First-principles data

Sr2CuF6 (Cmce), +1% uniaxial strain along [100], other dimensions held by HSE06 => calculated band gap 5.51 eV